Simulation summary

At the GGA-PBEsol level, a (111) film of In (about 9 Å thick, with Ta for the outermost In) shows a work function of 4.30 eV.